We ran r2SCAN+rVV10//rev-vdW-DF2 on the reaction Ti(CH3NCH2)(N(CH3)2)* → Ti(N(CH3)2)* + CH3NCH2* on Si-terminated TiSi(210) (axes b < c < a) (remark: this method puts whole depositions too far uphill) and found that its ΔEr (each adsorbed species calculated separately) is 1.05 eV.
We ran rev-vdW-DF2 on OH_ads → H_ads + O_ads on tetragonal-phase WSi2(112), Si-terminated (remark: not checked against measurements; the surface itself rearranges) and found that its ΔEr (each adsorbed species calculated separately) is -0.13 eV.